Calculated properties

| Compound | Symmetry | System | Method | Workfunction [eV] |
|---|---|---|---|---|
| ZrTaC2 | - | (010) film, about 9 Å thick, with W for the outermost Ta | GAM | 3.39 |
| GaAlAs2(100) surface | Imm2 | 5.6 Å film | r²SCAN | 5.14 |
| Mg7In2(11-20) surface | P-31m | 11.0 Å film | r²SCAN | 3.64 |
| Nb3Au2 | - | (110) film, about 10 Å thick, with V for the outermost Nb | GGA-PBEsol | 4.67 |